[r2SCAN] Pd9CuIn2 (P4/mmm): nearest neighbours (Pd–Cu) = 2.69 Å, nearest neighbours (Pd–Pd) = 2.69 Å, nearest neighbours (Pd–In) = 2.80 Å
[r2SCAN+rVV10] CsRbGeS3 (C2/m): nearest neighbours (Ge–S) = 2.15 Å, nearest neighbours (Rb–S) = 3.27 Å, nearest neighbours (Cs–S) = 3.48 Å
[r2SCAN] YAuZn2 (Cmcm): nearest neighbours (Zn–Zn) = 2.55 Å, nearest neighbours (Au–Zn) = 2.70 Å, nearest neighbours (Y–Au) = 2.94 Å
[r2SCAN] Hf3Zr3FeBi2 (P-62m): nearest neighbours (Hf–Fe) = 2.60 Å, nearest neighbours (Zr–Bi) = 3.04 Å
[r2SCAN+rVV10] C2H12FN6O3P (Cm): nearest neighbours (H–N) = 1.01 Å, nearest neighbours (C–N) = 1.33 Å, nearest neighbours (P–O) = 1.52 Å, nearest neighbours (P–F) = 1.59 Å
[r2SCAN+rVV10] KTmSe2 (R-3m): nearest neighbours (Tm–Se) = 2.83 Å, nearest neighbours (K–Se) = 3.25 Å
[r2SCAN+rVV10] Ca2YbSe3 (P-3m1): nearest neighbours (Yb–Se) = 2.92 Å, nearest neighbours (Ca–Se) = 2.94 Å
[r2SCAN] Na2CaZnAs2 (Pmc21): nearest neighbours (Zn–As) = 2.55 Å, nearest neighbours (Na–As) = 2.85 Å, nearest neighbours (Ca–As) = 2.95 Å
[r2SCAN+rVV10] RbNp2S4 (P2/m): nearest neighbours (Np–S) = 2.71 Å, nearest neighbours (Rb–S) = 3.36 Å
[r2SCAN] wolframite-type MgMoO4 (P2/c): nearest neighbours (Mo–O) = 1.78 Å, nearest neighbours (Mg–O) = 2.04 Å
[r2SCAN] YMnGa4 (Pmma): nearest neighbours (Mn–Ga) = 2.37 Å, nearest neighbours (Y–Ga) = 2.98 Å
[r2SCAN+U] Tl3NpCl6 (P21/c): nearest neighbours (Np–Cl) = 2.75 Å, nearest neighbours (Tl–Cl) = 3.15 Å
[r2SCAN+U] Ba2CuAmO6 (I4/m): nearest neighbours (Cu–O) = 1.96 Å, nearest neighbours (Am–O) = 1.98 Å, nearest neighbours (Ba–O) = 2.89 Å
[r2SCAN] CuGa2Al6 (Immm): nearest neighbours (Cu–Al) = 2.46 Å, nearest neighbours (Ga–Al) = 2.62 Å
[r2SCAN+rVV10] C4H6O2S4 (P-1): nearest neighbours (C–H) = 1.09 Å, nearest neighbours (C–O) = 1.21 Å, nearest neighbours (C–S) = 1.75 Å
[r2SCAN+U] CsGdCoO3 (Cmcm): nearest neighbours (Co–O) = 1.92 Å, nearest neighbours (Gd–O) = 2.33 Å, nearest neighbours (Cs–O) = 3.18 Å
[r2SCAN] Ni7Rh2Cu2 (P-1): nearest neighbours (Ni–Ni) = 2.45 Å, nearest neighbours (Ni–Cu) = 2.47 Å, nearest neighbours (Ni–Rh) = 2.52 Å
[r2SCAN+rVV10] C16H14Br2N2 (P21/c): nearest neighbours (C–H) = 1.08 Å, nearest neighbours (C–N) = 1.27 Å, nearest neighbours (C–C) = 1.39 Å, nearest neighbours (C–Br) = 1.90 Å
[r2SCAN] ZrPt5Si (P4/mmm): nearest neighbours (Pt–Si) = 2.47 Å, nearest neighbours (Zr–Pt) = 2.83 Å
[r2SCAN] EuBiV2O8 (I-4m2): nearest neighbours (V–O) = 1.71 Å, nearest neighbours (Eu–O) = 2.38 Å, nearest neighbours (Bi–O) = 2.39 Å
[r2SCAN+rVV10] CmPdBi (F-43m): nearest neighbours (Cm–Pd) = 2.92 Å, nearest neighbours (Pd–Bi) = 2.92 Å
[r2SCAN+rVV10] PbCdGe2Cl8 (P-1): nearest neighbours (Ge–Cl) = 2.35 Å, nearest neighbours (Cd–Cl) = 2.56 Å, nearest neighbours (Pb–Cl) = 2.87 Å
[r2SCAN+rVV10] K5NaI6 (C2/m): nearest neighbours (Na–I) = 3.31 Å, nearest neighbours (K–I) = 3.45 Å
[r2SCAN] SrMg5 (P6/mmm): nearest neighbours (Mg–Mg) = 3.08 Å, nearest neighbours (Sr–Mg) = 3.58 Å